HSE gives AlCu2BiSe4 [I-42m] a theoretical energy band gap of 0.8 eV. HSE gives NpY3Rb3O8 [R-3m] a theoretical energy band gap of 3.2 eV. HSE predicts that CuYOS [P4/nmm] has a theoretical energy band gap of 2.7 eV. r²SCAN+rVV10 gives NiBa2P2 [C2/m] a plasma energy ħω_p of 1.91 eV, a Fermi velocity v_F (rms) of 2.41 ×10⁵ m/s, a product of resistivity and mean free path of 38.5 ×10⁻¹⁶ Ω m², a minimum unscreened plasma frequency of 0.94 eV, a maximum Drude plasma frequency of 2.95 eV and a ρλ product along the best axis of 19.2 ×10⁻¹⁶ Ω m².